crystal & space group & system & method & remark & result \\
\hline
Ti$_5$VC$_3$N$_3$ & Pm & neutral missing N atom (next to 5 Ti and 1 V), 24-atom cell & HSEsol & - & DOS within ~0.4 eV of E$_F$ 0.277 states/eV per atom \\
Fe4Co3Ni9 & P-4m2 & - & PBEsol+DMFT & - & maximum PM-phase persistent d-shell moment 2.537 μB; maximum instantaneous local moment of a d shell 2.749 μB \\
Pd2Si & P31m & Rh substituting for Pd (4-fold site), 1 in 18 & MACE-MPA-0 (machine-learned potential) & - & energy of substitution -0.12 eV \\
InGaTe & P3m1 & - & DFT (r2SCAN) & - & ΔE$_f$ -0.19 eV/atom \\
ordered Sr$_{1.5}$Ca$_{0.5}$CuSb & P$\bar{4}$m2 & - & DFT (r2SCAN) & - & hole conductivity effective mass (directional harmonic mean) 0.089 m_0; isotropic shear modulus μ (Hill approximation) 23.34 GPa; polycrystalline Young's modulus (Hill) 58.39 GPa; Sr$_2$CuSb–Ca$_2$CuSb mixing energy (Fm$\bar{3}$m endmembers as reference) 8.972 meV atom⁻¹; isotropic Poisson ratio (VRH) 0.251; polycrystalline longitudinal sound velocity 3.819 km s⁻¹ \\
Ti$_2$Si$_2$MoC$_5$ & R3m & neutral Ti-on-Si antisite (site 2 of 2), 40-atom cell, from the pure elements & DFT (LDA) & doubtful: it includes the strain energy of another functional's geometry & formation energy E$_f$ 0.09 eV \\
Ca$_2$ZrSnN$_4$ & P2/m & neutral Ca self-interstitial, 32-atom cell, from the pure elements & DFT (r2SCAN) & doubtful & formation energy E$_f$ 6.68 eV \\
RuTlF$_6$ & R$\bar{3}$m & (11$\bar{2}$0) facet, 15.5 Å film & hybrid DFT (HSE06) & - & calculated bandgap 3.12 eV \\
CaNiIn$_2$ & Cmcm & (001) facet, 11.3 Å film & DFT-PBEsol & - & workfunction 4.12 eV \\
Sc$_5$RhGa$_4$ & P4/mmm & (101) facet, 12.9 Å film & HSE12 & doubtful: it includes the strain energy of another functional's geometry & specific surface energy 1.50 J/m² \\
CaCoGa$_4$ & P2$_1$/m & Ir at the Co position, 1 in 4 & hybrid DFT (HSE06) & - & energy of substitution -1.59 eV \\
ordered W$_{0.4}$Mo$_{0.6}$SSe & Cm & 2D sheet, 1 layer & vdW-DF2 & doubtful & VBM depth below vacuum 5.95 eV \\
Ti$_2$Nb$_2$CN$_3$ & P4mm & O at the N position (site 3 of 3), 1 in 12 & hybrid DFT (HSE06) & - & DOS within ~0.4 eV of E$_F$ 0.347 states/eV per atom \\
WSeTe & Pmmn & neutral Se-on-Te antisite, 24-atom cell & r2SCAN+rVV10 & - & average outward relaxation of the first-neighbor shell around the defect -0.048 Å; largest host-atom relaxation distance 0.057 Å \\
Sr$_5$Cu$_2$O$_8$ & I4/mmm & neutral missing O atom, 45-atom cell & DFT (r2SCAN) & - & average outward relaxation of the first-neighbor shell around the defect 0.136 Å; largest host-atom relaxation distance 0.196 Å \\
In$_6$PSb$_5$ & Cm & neutral missing In atom (site 5 of 6), 36-atom cell, from the pure elements & SCAN+rVV10 & doubtful: it includes the strain energy of another functional's geometry & formation energy E$_f$ 2.59 eV \\